Calculations on a neutral vacancy on the vanadium sublattice in Ti2VMo5 in I4/mmm (32-atom cell) with DFT-r2SCAN yield an average outward displacement of the defect's nearest neighbors of -0.080 Å and a maximum host-atom displacement of 0.080 Å. With DFT-HSE06, we obtain for a neutral Cd vacancy (site 1 of 3) in Cd6SSe2Te3 in P-4m2 (24-atom cell) (remark: doubtful: the cell, or its vacuum, may be too small for this result) an average outward displacement of the defect's nearest neighbors of -0.400 Å and a maximum host-atom displacement of 1.227 Å. Calculations on a neutral copper-on-aluminum antisite defect in CrCuAl2 in P4/mmm (32-atom cell) with DFT-r2SCAN yield an average outward displacement of the defect's nearest neighbors of -0.016 Å and a maximum host-atom displacement of 0.032 Å. With DFT-r2SCAN, we obtain for a neutral vacancy on the cesium sublattice in Cs2Cu3SnF12 in R-3m (36-atom cell) (remark: not the ground state) an average outward displacement of the defect's nearest neighbors of 0.029 Å and a maximum host-atom displacement of 0.345 Å. With DFT-r2SCAN, we obtain for a neutral calcium-on-antimony antisite defect in Ca3Bi2Sb in P-31m (36-atom cell) an average outward displacement of the defect's nearest neighbors of 0.100 Å and a maximum host-atom displacement of 0.877 Å. With DFT-r2SCAN, we obtain for a neutral vacancy on the nitrogen sublattice (next to 2 Ga and 2 In) in ordered In0.5Ga0.25Al0.25N in Amm2 (32-atom cell) an average outward displacement of the defect's nearest neighbors of -0.039 Å and a maximum host-atom displacement of 0.198 Å. With DFT-r2SCAN, we obtain for a neutral Ni vacancy in Ni3Zn4 in P63/m (28-atom cell) an average outward displacement of the defect's nearest neighbors of -0.015 Å and a maximum host-atom displacement of 0.145 Å. Calculations on a neutral Mn vacancy in MnCl4 in C2/c (30-atom cell) with r2SCAN+rVV10 yield an average outward displacement of the defect's nearest neighbors of -0.026 Å and a maximum host-atom displacement of 1.802 Å. Calculations on a neutral vacancy on the zinc sublattice in ordered Mg0.5Zn0.5SnO2 in Pm (32-atom cell) with r2SCAN+D3(BJ) yield an average outward displacement of the defect's nearest neighbors of 0.197 Å and a maximum host-atom displacement of 0.562 Å. With DFT-HSE06, we obtain for a neutral vacancy on the selenium sublattice (site 1 of 2) in Ag2Ga2Se3Po in C2 (32-atom cell) an average outward displacement of the defect's nearest neighbors of -0.694 Å and a maximum host-atom displacement of 1.072 Å. With DFT-r2SCAN, we obtain for a neutral vacancy on the chromium sublattice in CrFe2GaC in P4/mmm (30-atom cell) an average outward displacement of the defect's nearest neighbors of -0.127 Å and a maximum host-atom displacement of 0.127 Å. With DFT-r2SCAN, we obtain for a neutral vacancy on the copper sublattice (site 3 of 3) in Ba2Cu4GeSb3 in P-4m2 (30-atom cell) an average outward displacement of the defect's nearest neighbors of 0.079 Å and a maximum host-atom displacement of 0.185 Å. With DFT-r2SCAN, we obtain for a neutral vacancy on the copper sublattice in ordered Cs0.5Li0.5CuBr2 in I222 (32-atom cell) an average outward displacement of the defect's nearest neighbors of -0.615 Å and a maximum host-atom displacement of 1.227 Å. Calculations on a neutral vacancy on the cadmium sublattice (site 2 of 4) in Cd4SnS3Te2 in Cm (30-atom cell) with DFT-r2SCAN yield an average outward displacement of the defect's nearest neighbors of 0.090 Å and a maximum host-atom displacement of 0.375 Å. With r2SCAN+D3(BJ), we obtain for a neutral Ca vacancy in Ca2LaN2 in R-3m (35-atom cell) an average outward displacement of the defect's nearest neighbors of 0.305 Å and a maximum host-atom displacement of 0.306 Å. Calculations on a neutral Ti vacancy (site 4 of 4) in Ti3Se5 in P-1 (32-atom cell) with DFT-r2SCAN yield an average outward displacement of the defect's nearest neighbors of 0.021 Å and a maximum host-atom displacement of 0.171 Å.